{"formula": "Ni21Ge2B6", "sg": "Fm-3m", "case": "point defect V_{B}^0, B-rich", "xc": "r2SCAN", "formation energy [eV]": 1.85}
{"formula": "filled skutterudite BaPt4Ge12", "case": "point defect V_{Ba}^0, Ba-rich", "xc": "r2SCAN", "formation energy [eV]": 4.22}
{"formula": "intermetallic Fe4CoAl2", "sg": "R-3m", "case": "point defect V_{Fe}^0, site 6c at 0 0 0.43, Fe-rich", "xc": "r2SCAN", "formation energy [eV]": 1.20}
{"formula": "Ca3Si2O7", "sg": "Ima2", "case": "point defect V_{O}^0, site 8c at 0.04 0.68 0.67, O-rich", "xc": "r2SCAN", "formation energy [eV]": 5.78}
{"formula": "TeO2", "sg": "C2/c", "case": "point defect V_{O}^0, O-rich", "xc": "r²SCAN+rVV10", "formation energy [eV]": 3.03}
{"formula": "Ti4InN (titanium indium nitride)", "sg": "Cmcm", "case": "point defect V_{Ti}^0, site 8f at 0 0.2 0.5, Ti-rich", "xc": "r2SCAN", "formation energy [eV]": 1.54}
{"formula": "Mg8Rh4B (magnesium rhodium boride)", "sg": "Fd-3m", "case": "point defect V_{B}^0, B-rich", "xc": "r2SCAN", "formation energy [eV]": 1.09}
{"formula": "BaTm2O4", "sg": "Pnma", "case": "neutral O vacancy, site 4c at 0.29 0.25 0.85, O-rich", "xc": "r2SCAN", "formation energy [eV]": 7.19}
{"formula": "ordered inverse spinel Zn2SnO4", "sg": "P4_122", "case": "point defect V_{Zn}^0, site 4a at 0 0.22 0, Zn-rich", "xc": "r2SCAN", "formation energy [eV]": 6.12}
{"formula": "YMo16O44 (yttrium molybdenum oxide)", "sg": "P1", "case": "point defect V_{Y}^0, Y-rich", "xc": "r²SCAN+U", "remark": "Another defect let the crystal relax to a form that is 6 meV per atom lower, so the crystal is unstable at 0 K, and these numbers are for the undistorted form", "formation energy [eV]": 10.66}
{"formula": "intermetallic La5Ni2Al3", "sg": "Cmcm", "case": "point defect V_{Ni}^0, Ni-rich", "xc": "r2SCAN", "formation energy [eV]": 1.31}
{"formula": "Ca4AsNTe", "sg": "Cmcm", "case": "point defect V_{As}^0, As-rich", "xc": "r²SCAN+rVV10", "formation energy [eV]": 4.16}